{"formula": "pristine Ir(111)", "case": "Co atom (in C11H10Co2O5; bonded to 4 C and Co, and to Ir of the surface) of the adsorbed product of the step CCTBA → CO* + C11H10Co2O5* (CCTBA dissociates at its Co-C bond), coverage 0.98 per nm²", "xc": "PBEsol ΔSCF on r²SCAN+rVV10 geometries", "remark": "not checked against measurements; the product may have lower forms; less sure for a transition metal in a compound", "core-level Co 2p3/2 binding-energy shift (relative to Co bonded to 5 C and Co in gaseous CCTBA, after adding the adsorbate-free surface's work function) [eV]": -2.54}
{"formula": "bare Co(0001)", "case": "surface Co atom (bonded to H and 9 Co, and to C of the adsorbate; 0.1 Å above the adsorbate-free surface's top heavy atom) beside intact adsorbed AlEt3, coverage 1.19 per nm²", "xc": "PBEsol ΔSCF on r²SCAN+rVV10 geometries", "remark": "its lab check passed, but had no case like this; partly dissociated, with a bond stretched by over 18%; at best metastable, as a reacted form is lower; about the mean of a spin-split line", "Co 2p3/2 binding energy shift relative to the substrate peak [eV]": -0.16}